Within B3LYP-D4/C-PCM with 12 explicit outer waters, [VCl5(H2O)]⁻(aq) (six-coordinate octahedral, total spin 1/2) is found to have an average V–Cl bond length of 2.317 Å, a mean V–O(H2O) bond length of 2.065 Å, a number of solute–outer water hydrogen bonds with the solute as donor of 2 and a number of hydrogen bonds accepted from outer-sphere water molecules of 4.